* Zr-doped monoclinic (P21/c) HfO<sub>2</sub> with 25% of the cation sites substituted, the dopants filling adjacent cation planes in turn, normal to the polar phase's c axis, Hf<sub>24</sub>Zr<sub>8</sub>O<sub>64</sub> supercell, zero stress: r²SCAN+rVV10 mean Z* of Zr 5.21 e, mean Z* of Hf 5.17 e, mean Z* of O -2.59 e
* t-ZrO<sub>2</sub> (P42/nmc), in-plane cell vectors of the polar phase's (011) plane scaled by 0% biaxial strain, own orientation of lowest energy: r²SCAN+rVV10 mean Z* of Zr 5.43 e, mean Z* of O -2.72 e
* monoclinic (P21/c) ZrO2 with uncompensated vacancies on 3.12% of the O sites, clamped to the polar phase's (111) plane at 0% biaxial strain, in its own lowest orientation, Zr32O62 cell: r²SCAN+rVV10 (remark: the monoclinic phase is strongly distorted) mean Z* of Zr 5.25 e, mean Z* of O -2.71 e
* polar orthorhombic HfO<sub>2</sub> doped with 75% Zr (cation-site basis), dopant-ordered by filling adjacent cation planes perpendicular to the Pca2_1 c axis in turn, Zr<sub>24</sub>Hf<sub>8</sub>O<sub>64</sub> supercell, zero stress: r²SCAN+rVV10 mean Z* of Zr 5.35 e, mean Z* of Hf 5.27 e, mean Z* of O -2.67 e
* N-doped Pca2₁ ZrO<sub>2</sub> with N substituting on 3.12% of the anion sublattice and compensating O vacancies on 1.56% of O sites, (111)-oriented layer strained 0% along both in-plane axes, Zr<sub>32</sub>O<sub>61</sub>N<sub>2</sub> cell: r²SCAN+rVV10 mean Z* of Zr 5.33 e, mean Z* of O -2.69 e, mean Z* of N -3.19 e
* polar orthorhombic (Pca21) ZrO2 with Se on 1.56% of the anion sites, Zr<sub>32</sub>O<sub>63</sub>Se supercell, zero stress: r²SCAN+rVV10 mean Z* of Zr 5.38 e, mean Z* of O -2.70 e, mean Z* of Se -1.71 e
* monoclinic (P21/c) HfO<sub>2</sub> in which Zr takes 50% of the metal sites by successively filling neighbouring metal planes normal to the a axis of the polar structure, Hf<sub>16</sub>Zr<sub>16</sub>O<sub>64</sub> supercell, zero stress: r²SCAN+rVV10 mean Z* of Zr 5.27 e, mean Z* of Hf 5.18 e, mean Z* of O -2.61 e
* tetragonal (P42/nmc) ZrO2 with uncompensated vacancies on 1.56% of the O sites, clamped to the polar phase's (111) plane at +2% biaxial strain, in its own lowest orientation, Zr32O63 cell: r²SCAN+rVV10 mean Z* of Zr 5.36 e, mean Z* of O -2.72 e
* Zn-Zr co-doped wurtzite Al<sub>0.75</sub>Sc<sub>0.25</sub>N with 2.08% Zn and 2.08% Zr on the cation sites, cell and ions relaxed to zero stress, single Al<sub>34</sub>Sc<sub>12</sub>ZrZnN<sub>48</sub> SQS cell: r²SCAN+rVV10 mean BEC of Zr perpendicular to c 4.01 e, mean Born dynamical charge of Zr along [0001] or [001] (c axis) 4.39 e, mean BEC of N perpendicular to c -2.73 e, mean Born dynamical charge of N along [0001] or [001] (c axis) -2.88 e
* Ca-Zr co-doped wurtzite Al<sub>0.75</sub>Sc<sub>0.25</sub>N with 2.08% Ca and 2.08% Zr on the cation sites, cell and ions relaxed to zero stress, single Al<sub>34</sub>Sc<sub>12</sub>ZrCaN<sub>48</sub> SQS cell: r²SCAN+rVV10 mean BEC of Zr perpendicular to c 3.97 e, mean Born dynamical charge of Zr along [0001] or [001] (c axis) 4.38 e, mean BEC of N perpendicular to c -2.73 e, mean Born dynamical charge of N along [0001] or [001] (c axis) -2.88 e